Calculated properties

Task: estimate the PBEsol result for Li₄Cl₃F in Pm3̄m (remark: doubtful: the cell and its end members may not have kept one structure).
Answer: formation energy referenced to the Fm3̄m phases of LiF and LiCl 110.6 meV/atom